CCN(a) → CN(a) + C(a) on the iridium (111) surface was studied in rev-vdW-DF2 (remark: this method missed its lab check), where its activation barrier from the adsorbed reactant equals 1.22 eV.
Within HSE06+D3(BJ)//r2SCAN+rVV10, monolayer MoSe2 with an adsorbed Ru_4 cluster (unreacted with the surface) (remark: the same calculation in r2SCAN+rVV10 missed its lab check; the program warned about an electronic state; the flat form isn't level) is found to have an energy of the heaped or upright form less the flat-lying form of -0.71 eV.